Computed values

Task: estimate the r2SCAN+rVV10 result for a Si dangling bond (backed by three Si, a model of the Pb1 centre) near the interface of SiO2 on (001)-oriented Si (0.6 Å into the Si from interface 2, total charge 0, reaction: Si-H + NH3 → Si-NH2 + H2) (remark: one path at one site in one model; an end point may not be fully relaxed; not checked against measurements).
Answer: EFS relative to isolated neutral passivated site + NH3(g) -0.06 eV

Task: estimate the RPBE result for near-interface Si dangling bond (back bonds: 2 N, 1 O) in Si4O5N2 on Si(001) (1.9 Å into the amorphous Si4O5N2 from interface 1, total charge 0, reaction: Si-H + NH3 → Si-NH2 + H2) (remark: one path at one site in one model; an end point may not be fully relaxed; not checked against measurements).
Answer: EFS relative to isolated neutral passivated site + NH3(g) 0.22 eV

Task: estimate the DFT-HSE06 result for a Si dangling orbital (•Si≡Ge2Si) in the near-interface region of HfO2/SiO2 on (001)-oriented Si0.75Ge0.25 strained to the Si lattice (0.6 Å into the Si0.75Ge0.25 from interface 4, the lower (001) face of Si0.75Ge0.25 against SiO2, total charge 0, reaction: Si-H + NH3 → Si-NH2 + H2) (remark: one path at one site in one model; the bonds that change differ from those named; an end point may not be fully relaxed; the path dips below its end; not checked against measurements).
Answer: EFS relative to isolated neutral passivated site + NH3(g) 0.94 eV